DFT results

DFT (PBEsol) predicts that the neutral point defect V_Al in Al2S3 [R-3c] (30-atom supercell) (remark: doubtful) has a total magnetization of the cell of 0.086 μB and a largest on-site spin moment of 0.014 μB.
LAK gives the neutral point defect V_In in AlGaIn2O6 [P-6m2] (30-atom supercell) a total magnetization of the cell of 3 μB and a largest on-site spin moment of 0.358 μB.
TASK gives the neutral point defect F_i in Al2InN3 [P3m1] (36-atom supercell) (remark: doubtful) a total magnetization of the cell of 0.251 μB and a largest on-site spin moment of 0.051 μB.
r2SCAN meta-GGA predicts that the point defect Cu_Ni in NiO [R-3m] (1-in-14 replacement) has a total magnetization of the cell of 1 μB and a largest on-site spin moment of 1.573 μB.
revPBE gives Fe substituting for Co in B20 CoSi [P213] (25% Fe) a total magnetization of the cell of 0.985 μB and a largest on-site spin moment of 0.440 μB.
DFT (PBEsol) gives the neutral point defect F_i in cubic CaF2 (24-atom supercell) a total magnetization of the cell of 1 μB and a largest on-site spin moment of 0.416 μB.
r2SCAN meta-GGA gives the point defect N_O (site 3 of 8) in CdO4Zn3 [P3m1] (1-in-24 replacement) a total magnetization of the cell of 1 μB and a largest on-site spin moment of 0.365 μB.
DFT (PBE) predicts that the point defect O_N (next to 3 Al and 3 Sc) in Al2N5Sc3 [R-3m] (doped with 20% oxygen) (remark: doubtful) has a total magnetization of the cell of 0.125 μB and a largest on-site spin moment of 0.041 μB.
r2SCAN meta-GGA predicts that Ga substituting for Si in Ni2SiO4 [Fd-3m] (25% Ga) has a total magnetization of the cell of 15 μB and a largest on-site spin moment of 1.626 μB.
DFT (PBEsol) gives the point defect Ga_Sn in MgO3Sn [R32] (doped with 25% gallium) a total magnetization of the cell of 0.998 μB and a largest on-site spin moment of 0.173 μB.
DFT (PBEsol) predicts that the point defect Mn_Cd (next to 1 Se and 3 Te) in Cd2HgSeTe2 [P3m1] (1-in-8 replacement) (remark: doubtful: the moment doesn't fit the electron count, so bands are partly filled on this k-mesh) has a total magnetization of the cell of 4.89 μB and a largest on-site spin moment of 4.109 μB.
DFT (PBE) gives the point defect As_O (site 1 of 6) in Gd3LaO6 [Pm] (1-in-18 replacement) a total magnetization of the cell of 64 μB and a largest on-site spin moment of 6.800 μB.
DFT (PBE) predicts that the neutral point defect V_Al (site 1 of 3) in Al3As7Ga4 [Cm] (42-atom supercell) (remark: doubtful) has a total magnetization of the cell of 0.992 μB.
r2SCAN+D4 predicts that the neutral point defect V_Cd (site 3 of 4) in Cd4S3Se3Zn2 [P3m1] (36-atom supercell) (remark: doubtful: the moment doesn't fit the electron count, so bands are partly filled on this k-mesh) has a total magnetization of the cell of 0.518 μB and a largest on-site spin moment of 0.083 μB.
PBE+D3(BJ) predicts that the neutral point defect V_Se (site 2 of 2) in S5Se3Sn4 [Cm] (24-atom supercell) has a total magnetization of the cell of 0.000 μB and a largest on-site spin moment of 0.000 μB.
DFT (PBEsol) gives Cd substituting for In (site 1 of 2) in InGa2N3 [Cm] (1 in 4) (remark: doubtful) a total magnetization of the cell of 0.090 μB and a largest on-site spin moment of 0.030 μB.
vdW-DF predicts that the point defect S_F in alpha-F2HK (1-in-16 replacement) has a total magnetization of the cell of 1 μB and a largest on-site spin moment of 0.828 μB.
RPBE gives the neutral point defect V_Mo (next to 6 Se) in MoSeTe [P-6m2] (24-atom supercell) (remark: doubtful: the moment doesn't fit the electron count, so bands are partly filled on this k-mesh) a total magnetization of the cell of 1.864 μB and a largest on-site spin moment of 0.297 μB.
LDA+U gives Se substituting for Cl in FeOCl [P2/c] (1 in 12) a total magnetization of the cell of 1 μB and a largest on-site spin moment of 4.203 μB.
DFT (PBEsol) gives a neutral Ge vacancy in Ca2Ge [Fm-3m] (48-atom cell) (remark: doubtful: the moment doesn't fit the electron count, so bands are partly filled on this k-mesh) a total magnetization of the cell of 1.236 μB and a largest on-site spin moment of 0.013 μB.
r2SCAN meta-GGA gives the neutral point defect V_Mg (site 2 of 2) in GeMg2N4Si [I-4] (40-atom supercell) a total magnetization of the cell of 2 μB and a largest on-site spin moment of 0.298 μB.
PBE+D3(BJ) gives the point defect P_Se in Al4S3Se [P3m1] (1-in-4 replacement) (remark: doubtful) a total magnetization of the cell of 0.939 μB.
DFT (PBEsol) gives the neutral point defect V_Al (site 4 of 4) in Al4As3Sb [Cm] (32-atom supercell, +1.2% in-plane biaxial strain, (10-10)-oriented in the ordered crystal's frame) (remark: doubtful) a total magnetization of the cell of 0.082 μB and a largest on-site spin moment of 0.009 μB.
DFT (PBEsol) predicts that the neutral point defect Al_P in AlO4P [I-4] (biaxially strained by -1.5% in the (001) plane, cell of 48 atoms) has a total magnetization of the cell of 2 μB and a largest on-site spin moment of 0.368 μB.